Computed values

Crystal, Symmetry, Method, Result
Ba4Mg3Zn2, C2/m, r2SCAN, dNN(Mg–Zn) 2.84 Å; dNN(Ba–Zn) 3.52 Å
V2Pd5Pt, Pbam, r2SCAN, dNN(V–Pt) 2.69 Å; dNN(V–Pd) 2.72 Å; Pd–Pd nearest-neighbor distance 2.73 Å